* adsorbate-free wurtzite ZnO(101̄0), top Zn atom (originally bonded to 3 O) carrying 2 CH3COO (the surface has 2 H on its O atoms), 1.34 nm² cell: r²SCAN+rVV10 (remark: a state may be metastable) QTAIM charge of the Zn atom 1.37 e, combined Bader charge of the ligands -1.45 e, Δz(Zn), outward positive 0.58 Å, shortest bond length between the Zn atom and the surface 1.99 Å, remaining surface coordination of the Zn atom, ligands excluded 3
* the reaction MoO2Cl2* → MoO2Cl* + Cl* on Mo(110) precovered with 23.2 B per nm², 1.12 nm² cell: rev-vdW-DF2 d(Mo–Cl) at the transition state for the bond being cleaved 2.59 Å, TS imaginary mode frequency with a frozen slab (absolute value) 101 cm-1, net QTAIM charge on the adsorbate in the transition state -0.84 e, ΔE_ZPE‡ for the forward reaction -0.01 eV
* untwisted (0°) InSe bilayer with AbbA BccB interlayer registry, at +1% biaxial strain, sites lettered from the bottom, anions in capitals: rev-vdW-DF2 (remark: not checked against measurements; sensitive to the choice of valence shells) vertical distance between the nearest atomic planes of adjacent layers 2.986 Å
* CF₄ adsorbate on a fluorinated m-ZrO₂(1̄11) slab, 18.0 F atoms/nm², coverage 0.75 per nm², intact: r²SCAN+rVV10 (remark: not checked against measurements; the surface is metastable, as it has a lower form) energy of adsorption, negative when adsorption is favorable -0.31 eV
* a-SiO₂ with an OH site density of 4.1 sites/nm², MoCl5 adsorbed on a full inhibitor layer of 1,3-diisopropylimidazol-2-ylidene (bound by IiPr + H* → C9H17N2*; 0.7 per nm²), 1.45 nm² cell: r²SCAN+rVV10 (remark: one patch of a glass that a learned potential made; the slab has a lower form) closest approach of the molecule's Cl to any surface H atom 2.10 Å, closest approach of the molecule's Mo to any surface O atom 1.87 Å, z(Mo, precursor) − z(top heavy atom, undisturbed layer) -0.4 Å, total Bader charge of the adsorbed molecule -0.34 e
* a-HfO₂ on a-Al₂O₃, Hf atom (bonded to 7 O at 1.97 to 2.50 Å; 3.4 Å from the defect's centre; 1.0 Å into the amorphous HfO2 from the interface) at interstitial H (charge +1; 1.9 Å into the amorphous Al2O3 from the interface) in a stack: r²SCAN ΔSCF on HSE06 geometries (remark: atoms' shifts narrowly missed their lab check; one small model of the interface; the frozen core made Hf's shifts 21% too large in test molecules) Hf 4f CLS vs. mean BE inside defect-free a-HfO₂ 0.63 eV
* zinc-blende Ge₀.₅Si₀.₅, Coᵢ, in the growth that favours it most, with chemical potentials relative to the elements of -1.23 eV for Co: r²SCAN with HSE06 band edges (remark: a lower state may be missing; not checked against measurements) formation energy (charge +1, Fermi level at VBM) 2.34 eV, formation energy (charge 0, Fermi level at VBM) 3.13 eV, formation energy (charge -1, Fermi level at VBM) 4.15 eV, defect formation enthalpy with the Fermi energy at midgap 2.89 eV
* amorphous In-Ga-Zn oxide (In:Ga:Zn = 2:1:1), O atom (bonded to 4 In at 2.08 to 2.36 Å), defect-free, quenched sample 1: LAK on r²SCAN geometries (remark: such values missed their lab check; a learned potential made the glass; the sign means little, as η is near 1) C_Q(¹⁷O) -1.67 MHz
* gas-phase dissociation MoMeCl4 → MoMeCl3 + Cl: r²SCAN-D4//ωB97X-D3(BJ) (remark: not checked against measurements) 0 K bond dissociation energy 2.31 eV
* one added water molecule (whole or as two hydroxyls) in amorphous InGaZnO4 of low density (5.53 g/cm³), at a site beside a void where it rests at charge 0 as two hydroxyls, with O bonded to In at 2.11 Å, In at 2.16 Å, and O bonded to Ga at 1.89 Å, Zn at 2.02 Å, Fermi level at the conduction band minimum, against water vapour: r²SCAN (remark: a learned potential made the glass; not checked against measurements, and a related check on crystals missed; without dispersion; one site in one model) formation energy in charge state 0 -1.67 eV
* hydroxylated monoclinic HfO₂(1̄11) surface (2.3 terminal OH/nm², 2.3 bridging OH/nm²), N atom (bonded to 2 C and Si, and to Hf of the surface) of intact adsorbed SiH(NMe2)3, coverage 0.76 per nm²: r²SCAN+rVV10 N–C bond length 1.49 Å, N–Si bond length 1.82 Å, N(adsorbate)-Hf(surface) bond distance 2.53 Å, vertical position with respect to the top non-H surface atom prior to adsorption 1.0 Å
* HCl/W(110) adsorption system: rev-vdW-DF2 shortest adsorbate-to-substrate Cl–W bond distance 2.69 Å, Cl–H bond distance in the adsorbate 1.31 Å
* amorphous In-Ga oxide (In:Ga = 3:1), In atom (bonded to 6 O at 2.09 to 2.55 Å), defect-free, quenched sample 1: HSE06 on r²SCAN geometries (remark: such values missed their lab check, which had only other elements; a learned potential made the glass) indium-115 quadrupolar coupling C_Q 345 MHz
* Si (Fd-3m) with Sb on 3.12% of the Si sites (1.5×10²¹ cm⁻³), periodic array of neutral dopants, at the undoped r2SCAN lattice, no spin-orbit coupling: TASK on r²SCAN geometries (remark: not checked against measurements) number of delocalised electrons contributed per dopant 1
* SiC [P63mc], 4H polytype, in shear on (10-10) along [-12-10], other stresses relaxed: r²SCAN (remark: on a coarse k-mesh that may miss the band edges) Eg at σ_max(r2SCAN) 0.00 eV
* bulk solid MgCl₂ [R-3m], etch reaction MgCl2(s) + 2 PEt3(g) → MgCl2(PEt3)2(g): RPBE//r²SCAN+rVV10 (remark: only r2SCAN+rVV10 has a lab check's verdict) ΔE_rxn per atom removed (overall reaction) 0.07 eV
* the reaction SiO* → O* + Si* on Ir(111): harmonic transition-state theory on optB88-vdW//rev-vdW-DF2 (remark: the same calculation in rev-vdW-DF2 missed its lab check on barriers) log₁₀ of the forward rate constant kf (s⁻¹) at 200 °C -1.6, log₁₀ of the forward rate constant kf (s⁻¹) at 300 °C 0.9, log₁₀ of the forward rate constant kf (s⁻¹) at 400 °C 2.6, common logarithm of the rate constant of the back reaction in s⁻¹ per site, at 300 °C and unit coverages 6.4, log10 γ at 300 °C, γ = reaction probability per gas-surface collision 0.0
* cubic ruthenium aluminide [Pm3̄m, cubic], in compression along [110], other stresses relaxed: r²SCAN (remark: run without spin, though a magnetic state lies lower at the highest stress; past the first instability in r2SCAN) lowest normal-mode frequency of a small supercell at 12% compression strain (center-of-mass translations omitted, negative for an unstable mode) -2.66 THz
* a 3-atom Ir cluster on graphene, unreacted with the surface: GGA-PBEsol (remark: the same calculation in r2SCAN+rVV10 missed its lab check) energy of the heaped or upright form less the flat-lying form -0.03 eV
* a-Al₂O₃ on a-In₃GaZn₂O₈, model's only O atom bonded to two In, one Al and one Ga in the amorphous In3GaZn2O8 in a stack: PBEsol on HSE06 geometries (remark: atoms' shifts narrowly missed their lab check; one small model of the interface) initial-state O 1s binding energy minus the mean value inside amorphous In₃GaZn₂O₈ -0.06 eV
* adsorbate-free α-Al₂O₃(0001), etch step CH3Cl(g) → CH3 (on 1 O) + Cl (on 1 Al) (CH3Cl breaking its C-Cl bond), 1.37 nm² cell: transition-state theory on HSE06-D3(BJ)//r²SCAN+rVV10 (remark: not checked against measurements) log10(rate/s⁻¹) per free site, from the gas at 1 Torr and 250 °C -2.0, log10(rate/s⁻¹) per free site, from the gas at 1 Torr and 600 °C -0.5, common logarithm of the elementary-step rate constant in s⁻¹ at 25 °C, referenced to the adsorbed state -9.4, common logarithm of the elementary-step rate constant in s⁻¹ at 250 °C, referenced to the adsorbed state -0.3, common logarithm of the elementary-step rate constant in s⁻¹ at 600 °C, referenced to the adsorbed state 4.6
* perovskite SrTiO3 with 1 Al for Ti and 1 Ta for Ti in 4 formula units, lowest arrangement found, stress-free, space group P4/m, pseudocubic axes a ≤ b ≤ c, single domain at 0 K and fixed strain: LDA (remark: the same calculation in r2SCAN+rVV10 missed its lab check; functionals disagree over twofold along one direction; omits the quantum motion that keeps real SrTiO3 non-polar) average static dielectric constant 70.5, static relative permittivity along the a axis 56.4, static dielectric tensor component εbb 56.4, static dielectric constant along c 98.7
* fluorinated β-phase Ga₂O₃(010) with 11.6 F per square nanometre, reaction Ga(CO)* + 3 F* → Ga vacancy + GaF3(CO)(g) at a top Ga atom (originally bonded to 3 F and 2 O), 1.37 nm² cell: r²SCAN+rVV10 (remark: not checked against measurements; the surface is metastable, as it has a lower form) E_des of the etch product 5.20 eV
* rocksalt (RS) GaN supercell with substitutional doping of 4.17 Be per 100 cations and 4.17 O per 100 anions, stress-free, one quasi-random Ga46Be2N46O2 cell: r²SCAN (remark: not checked against measurements) lattice parameter a 4.216 Å
* the gas-phase reaction SiMe3(NEt2) → SiMe3 + NEt2: PBE0-D3(BJ) (remark: not checked against measurements) bond dissociation enthalpy at 298 K 369.8 kJ mol⁻¹, ΔS_rxn at 298 K and 1 bar 189 J/(mol K)
* beta-silicon nitride, Siᵢ, net spin 1 μB at charge -3 and 0 μB at charge -4, in a metastable form at charge -3: DD-r²SCAN (remark: an unsure charge correction; such values missed their lab check) Franck–Condon energy EFC in final charge state -3, from the ground-state geometry of initial charge state -4 1.11 eV, dimensionless Huang–Rhys coupling constant S for the defect relaxing in charge state -3 from its charge -4 geometry 21, effective vibrational quantum ħΩ at charge -3 along the generalized coordinate Q between charge states -3 and -4 46 meV, Franck–Condon energy EFC in final charge state -4, from the ground-state geometry of initial charge state -3 1.06 eV, dimensionless Huang–Rhys coupling constant S for the defect relaxing in charge state -4 from its charge -3 geometry 19, effective vibrational quantum ħΩ at charge -4 along the generalized coordinate Q between charge states -3 and -4 48 meV
* interstitial O in a non-crystalline In-Ga-Zn mixed oxide (In:Ga:Zn = 10:1:1 by moles of metal), at a site where it rests at charge 0 as a peroxide ion, with O bonded to Ga at 1.86 Å, In at 2.40 Å, and O bonded to Zn at 2.19 Å, In at 2.20 Å, In at 2.22 Å: HSE (remark: a learned potential made the glass; not checked against measurements, and a related check on crystals missed; a single hole may be bound too weakly; one site in one model) correlation energy U 0.33 eV
* reaction BH₂(CH=CH2)(g) + e⁻ → BH₂(g) + C₂H₃⁻(g): B2GP-PLYP-D3(BJ)//ωB97X-D3(BJ) (remark: not checked against measurements) thermochemical threshold Eth(0 K) 4.36 eV
* the aqueous cleavage of the Si-O bond of Si(OSiH3)(OH)2-OH (a cluster model of SiO2) by F⁻, 3 further explicit waters, etchant at 1 mol/L, an alternative to the lowest path found, associative path: DLPNO-CCSD(T)/CBS//B3LYP-D4 plus ωB97M-V/SMD solvation (remark: this method missed its lab check) Gibbs free energy of activation ΔG‡ at 25 °C for the greatest climb from the reactants or any previously reached minimum 92.6 kJ mol⁻¹
* gaseous Al(NCO)3, name: tris(isocyanato)aluminium: CCSD(T)//ωB97X-D3(BJ) (remark: not checked against measurements) vertical ionisation energy (VIE) 11.25 eV, adiabatic ionisation energy 11.00 eV, vertical EA 0.08 eV, adiabatic EA 1.56 eV, vertical detachment energy of the anion 2.90 eV
* MoO₂I₂ + SiH₂Cl₂ → MoO(SiH₂ClO)ClI₂ (addition, gas phase): ωB97X-D3(BJ) Hirshfeld charge on Mo in the product 0.77 e, Hirshfeld charge on Si in the product 0.41 e
* SiO₂/Si(001), Si dangling bond (backed by three Si, a centre of the Pb family) near the interface, 0.9 Å into the Si from interface 1, total charge +1, reaction: Si-H + H on an anion → bare Si + H2: HISS + transition-state theory with a kT/h prefactor (remark: one path at one site in one model; the H2 is bound to the site; may include a change elsewhere in the stack; the reactants have a lower arrangement; the same calculation in HSE06 missed its lab check) order of magnitude, log10(k/s⁻¹), of the forward rate with zero-point vibrational energy correction at 125 °C 0.6, order of magnitude, log10(k/s⁻¹), of the forward rate with zero-point vibrational energy correction at 400 °C 5.9